Pb2HgO2F2 in C2/m, (001) slab by HSE06, as a correction to r²SCAN+rVV10 => HSE06 ionisation potential (IP) for the lowest-energy facet 6.11 eV, depth of the HSE06 conduction band minimum below the vacuum level 2.43 eV
Cd5Se4S in R3m by r²SCAN+rVV10 => shear modulus G 15 GPa, modulus of elasticity 41 GPa
perovskite bismuth indate in Pna21 by HSE06 => calculated Eg^dir 4.25 eV, bandgap calculated with spin–orbit coupling (SOC) 3.71 eV
ordered Ta1.5Nb0.5Se in P4mm by r²SCAN+rVV10 => enthalpy of formation -0.58 eV atom⁻¹
MgIn3 in Pm-3m by r²SCAN+rVV10 => enthalpy of formation -0.07 eV atom⁻¹
Ca2CdZn2Se5 in I-4m2, (001) slab by r²SCAN+rVV10 => specific surface energy 0.57 J m-2
GdCrTeO6 in P-31c by r²SCAN+U => magnetic moment per atom 0.00 μB/atom
Ga2SiS in I-42d by HSE06 => calculated Eg^dir 2.30 eV